DFT results

1. tetragonal PbTiO3 [P4mm, tetragonal], uniaxially strained by +3% along [110]: MACE-MPA-0 (machine-learned potential) strain-induced change in total energy 6.865 meV per atom, stress along the uniaxial loading direction (positive for tension) 5.000 GPa